Calculated properties

Crystal, Space group, Method, Remark, Result
Ba6GeO2, C2/m, r2SCAN+rVV10, -, maximum local magnetic moment 0.05 Bohr magnetons; μ_0M_s 0.00 T; absolute DOS spin polarization at EF 69 %; min(E_non-FM) − EFM 64 meV per magnetic atom
Er3GeN2, P63/mmc, r²SCAN, 4f levels left out, calculated electronic band gap 0.0 eV
ErTiO3Cl, C2/m, r²SCAN, -, mean atomic volume 15 Å³ per atom
Ag2CdSnSe4, Pm, r2SCAN+rVV10, -, magnetization M 0.0 μ_B/atom